In4AsPBi2 (I-4), -0.75% biaxial strain in the (001) plane; HSE06; energy relative to the unstrained cell: 1.066 meV/atom; mean in-plane stress, positive in tension: -0.586 GPa
cubic Ca2Sn (Fm-3m), +2% uniaxial strain along [001]; r²SCAN; energy relative to the unstrained cell: 2.762 meV/atom; uniaxial stress, positive in tension: 1.268 GPa
Ga5Al2SbAs6 (R3m), uniaxial strain ε = +1% along [11-20]; r²SCAN; energy relative to the unstrained cell: 0.831 meV/atom; uniaxial stress, positive in tension: 1.119 GPa
ordered Sn0.25Ge0.75S0.5Se0.5 (R3m), ε_biax = -1.5% in the (0001) plane, all other strains zero; HSE06 (remark: doubtful: the k-mesh, or the interpolation on it, may be too coarse); energy relative to the unstrained cell: 4.169 meV/atom
MoCr7 (I4/mmm), -1% biaxial strain in the (001) plane; MACE-MPA-0 (machine-learned potential); energy relative to the unstrained cell: 4.145 meV/atom; mean in-plane stress, positive in tension: -5.388 GPa
ordered Mg0.5Cd0.5Se (R3m), uniaxial [0001] strain of -3.6%, laterally clamped; PBEsol; energy relative to the unstrained cell: 8.707 meV/atom; uniaxial stress, positive in tension: -2.794 GPa
ZnTe, uniaxial [111] strain of +1.6%, laterally clamped; PBEsol+D3(BJ); energy relative to the unstrained cell: 2.054 meV/atom; uniaxial stress, positive in tension: 1.566 GPa
β-cristobalite SiO2 (I-42d), +3% shear, axes [110] and [001]; TPSS; energy relative to the unstrained cell: 1.140 meV/atom; shear stress: 0.855 GPa
AlN (Fm-3m), -1.6% uniaxial strain along [111]; MEAM (force field); energy relative to the unstrained cell: 4.280 meV/atom; uniaxial stress, positive in tension: -10.07 GPa
CdZnSSe (R3m), -4.5% uniaxial strain along [0001], other dimensions held; r²SCAN; energy relative to the unstrained cell: 19.07 meV/atom; uniaxial stress, positive in tension: -5.484 GPa
Mg6SeTe5 (R3), biaxial ε∥ = +3%, (10-10) plane; BEEF-vdW; energy relative to the unstrained cell: 10.71 meV/atom; mean in-plane stress, positive in tension: 1.723 GPa
NiPt (R-3m), biaxial ε∥ = +2.25%, (10-10) plane; CHGNet 0.3.0 (machine-learned potential); energy relative to the unstrained cell: 7.825 meV/atom; mean in-plane stress, positive in tension: 4.106 GPa
ordered Cd0.4Zn0.6S0.4Te0.6 (R3m), biaxial ε∥ = +0.8%, (0001) plane; N12; energy relative to the unstrained cell: 0.664 meV/atom; mean in-plane stress, positive in tension: 0.733 GPa
Nb2FePtSn2 (I-42d), biaxial ε∥ = -3%, (100) plane; r2SCAN+rVV10; energy relative to the unstrained cell: 32.83 meV/atom; mean in-plane stress, positive in tension: -9.592 GPa
ordered In0.75Ga0.25P0.75As0.25 (Cm), biaxial ε∥ = +1.2%, (001) plane; PBEsol; energy relative to the unstrained cell: 2.434 meV/atom; mean in-plane stress, positive in tension: 1.305 GPa
ordered Cd0.5Zn0.5S (P3m1), biaxial ε∥ = +2%, (0001) plane; Stillinger-Weber (force field); energy relative to the unstrained cell: 8.412 meV/atom; mean in-plane stress, positive in tension: 2.970 GPa
ordered Si0.25Ge0.75O2 (P-4), biaxial ε∥ = +1.2%, (001) plane; MACE-MPA-0 (machine-learned potential); energy relative to the unstrained cell: 0.590 meV/atom; mean in-plane stress, positive in tension: 0.476 GPa
RbK2H2F (I4/mmm), ε_biax = +1.5% in the (001) plane, all other strains zero; LAK; energy relative to the unstrained cell: 1.302 meV/atom; mean in-plane stress, positive in tension: 0.822 GPa
3R-MoS2, +2.4% shear, axes [1-100] and [0001]; rVV10; energy relative to the unstrained cell: 0.544 meV/atom; shear stress: 0.409 GPa
ordered Al0.75In0.25Se (Pm-3m), uniaxial strain ε = -0.8% along [110]; HSE06; energy relative to the unstrained cell: 0.213 meV/atom; uniaxial stress, positive in tension: -0.490 GPa
ordered Cd0.25Zn0.75Te (R3m), uniaxial strain ε = +3% along [11-20]; SevenNet-l3i5 (machine-learned potential); energy relative to the unstrained cell: 3.930 meV/atom; uniaxial stress, positive in tension: 1.351 GPa
Bi2GeO5 (Cmc21), biaxial ε∥ = -0.75%, (100) plane; r²SCAN; energy relative to the unstrained cell: 0.558 meV/atom; mean in-plane stress, positive in tension: -0.834 GPa
Nb5Fe (P4/mmm), biaxial ε∥ = +1.6%, (001) plane; MACE-MPA-0 (machine-learned potential); energy relative to the unstrained cell: 7.528 meV/atom; mean in-plane stress, positive in tension: 4.313 GPa
AgSc2AsSe2 (I-4m2), uniaxial strain ε = +3% along [100]; revTPSS; energy relative to the unstrained cell: 1.405 meV/atom; uniaxial stress, positive in tension: 0.470 GPa